First-principles data

With r²SCAN, we obtain for Sr2Zn4GaSn3 (space group P-4m2) a lightness in the CIE L*a*b* color space of 78, a CIELAB a* of -1, a CIELAB b* of -3 and a CIELAB chroma of 4.
Calculations on Au2Ba3Si4 (space group C2/m) with r²SCAN yield a lightness in the CIE L*a*b* color space of 66, a CIELAB a* of 7, a CIELAB b* of -1 and a CIELAB chroma of 7.
With r²SCAN, we obtain for Ti6NiTe2 (space group P-62m) a lightness in the CIE L*a*b* color space of 76, a CIELAB a* of 4, a CIELAB b* of 0.00 and a CIELAB chroma of 4.
Calculations on Sn2Ir2Ba (space group I4/mmm) with r²SCAN yield a lightness in the CIE L*a*b* color space of 77, a CIELAB a* of -4, a CIELAB b* of 5 and a CIELAB chroma of 6.
Calculations on GaIn2Au4Ba (space group R-3m) with r²SCAN yield a lightness in the CIE L*a*b* color space of 87, a CIELAB a* of -4, a CIELAB b* of 1 and a CIELAB chroma of 4.
With r²SCAN, we obtain for GaZnMg2 (space group P4/mmm) a lightness in the CIE L*a*b* color space of 87, a CIELAB a* of 3, a CIELAB b* of -7 and a CIELAB chroma of 8.
With r²SCAN, we obtain for Sn11Ba3 (space group Immm) a lightness in the CIE L*a*b* color space of 84, a CIELAB a* of -1, a CIELAB b* of 0.00 and a CIELAB chroma of 1.
With r²SCAN, we obtain for CoMnP (space group Pnma) a lightness in the CIE L*a*b* color space of 77, a CIELAB a* of -1, a CIELAB b* of -1 and a CIELAB chroma of 1.
Calculations on ThCr2Si2-type PrNi2As2 (space group I4/mmm) with r²SCAN yield a lightness in the CIE L*a*b* color space of 74, a CIELAB a* of 6, a CIELAB b* of 9 and a CIELAB chroma of 11.
With r²SCAN, we obtain for Au5Sb3 (space group P4/mmm) a lightness in the CIE L*a*b* color space of 90, a CIELAB a* of 0.00, a CIELAB b* of 3 and a CIELAB chroma of 3.
Calculations on Ta3S2 (space group I4/mmm) with r2SCAN+rVV10 yield a lightness in the CIE L*a*b* color space of 79, a CIELAB a* of -1, a CIELAB b* of 12 and a CIELAB chroma of 12.
Calculations on PbNiSc (space group P-62m) with r²SCAN yield a lightness in the CIE L*a*b* color space of 77, a CIELAB a* of -1, a CIELAB b* of -4 and a CIELAB chroma of 4.
With r²SCAN, we obtain for LaMgRu2Ge2 (space group P4mm) a lightness in the CIE L*a*b* color space of 75, a CIELAB a* of -4, a CIELAB b* of 3 and a CIELAB chroma of 4.
Calculations on CuZr2N (space group Cmcm) with r²SCAN yield a lightness in the CIE L*a*b* color space of 77, a CIELAB a* of 0.00, a CIELAB b* of 7 and a CIELAB chroma of 7.
Calculations on CoAl2 (space group P-62m) with r²SCAN yield a lightness in the CIE L*a*b* color space of 72, a CIELAB a* of 2, a CIELAB b* of -2 and a CIELAB chroma of 3.
With r²SCAN, we obtain for Y4PtTeS2 (space group P2/m) a lightness in the CIE L*a*b* color space of 59, a CIELAB a* of 5, a CIELAB b* of 1 and a CIELAB chroma of 5.
Calculations on IrRh (space group P4/mmm) with r²SCAN yield a lightness in the CIE L*a*b* color space of 91, a CIELAB a* of -1, a CIELAB b* of 1 and a CIELAB chroma of 2.
With r²SCAN, we obtain for PdAgCs2F6 (space group Fm-3m) a lightness in the CIE L*a*b* color space of 51, a CIELAB a* of -25, a CIELAB b* of -13 and a CIELAB chroma of 28.
With r²SCAN, we obtain for La2NiPdZn4 (space group Amm2) a lightness in the CIE L*a*b* color space of 81, a CIELAB a* of -3, a CIELAB b* of 0.00 and a CIELAB chroma of 3.
With r²SCAN, we obtain for Ca7Mg6Si14 (space group P6/mmm) a lightness in the CIE L*a*b* color space of 72, a CIELAB a* of 1, a CIELAB b* of -7 and a CIELAB chroma of 7.
With r²SCAN, we obtain for AlGa2Pt (space group Cmcm) a lightness in the CIE L*a*b* color space of 81, a CIELAB a* of 0.00, a CIELAB b* of -2 and a CIELAB chroma of 2.
Calculations on HoRuSi (space group Pnma) with r²SCAN yield a lightness in the CIE L*a*b* color space of 74, a CIELAB a* of 3, a CIELAB b* of 2 and a CIELAB chroma of 3.
With r²SCAN, we obtain for ordered Mg0.5Zn0.5Au2Al (space group R-3m) a lightness in the CIE L*a*b* color space of 91, a CIELAB a* of 0.00, a CIELAB b* of -3 and a CIELAB chroma of 3.
With r²SCAN, we obtain for CoRuP (space group P4/nmm) a lightness in the CIE L*a*b* color space of 81, a CIELAB a* of -1, a CIELAB b* of 5 and a CIELAB chroma of 6.
With r²SCAN, we obtain for SnPt2Mg6 (space group Immm) a lightness in the CIE L*a*b* color space of 89, a CIELAB a* of -1, a CIELAB b* of 6 and a CIELAB chroma of 7.
Calculations on AlCu2BaSe4 (space group I222) with r2SCAN+rVV10 yield a lightness in the CIE L*a*b* color space of 48, a CIELAB a* of -1, a CIELAB b* of -7 and a CIELAB chroma of 8.
With r²SCAN, we obtain for Pd15TaMg4 (space group P4/mmm) a lightness in the CIE L*a*b* color space of 82, a CIELAB a* of -1, a CIELAB b* of 2 and a CIELAB chroma of 3.
Calculations on Al3Zn4CuLa2 (space group P-4m2) with r²SCAN yield a lightness in the CIE L*a*b* color space of 79, a CIELAB a* of 0.00, a CIELAB b* of 1 and a CIELAB chroma of 1.
With r²SCAN, we obtain for Ru2ZrY (space group P4/mmm) a lightness in the CIE L*a*b* color space of 75, a CIELAB a* of 3, a CIELAB b* of 4 and a CIELAB chroma of 5.
Calculations on PtPdRhSc (space group Pmmm) with r²SCAN yield a lightness in the CIE L*a*b* color space of 78, a CIELAB a* of -3, a CIELAB b* of -6 and a CIELAB chroma of 7.
Calculations on MnNb3 (space group Immm) with r²SCAN yield a lightness in the CIE L*a*b* color space of 84, a CIELAB a* of 1, a CIELAB b* of 5 and a CIELAB chroma of 5.
With r²SCAN, we obtain for Ga5PdSr2 (space group Cmcm) a lightness in the CIE L*a*b* color space of 81, a CIELAB a* of -2, a CIELAB b* of 2 and a CIELAB chroma of 3.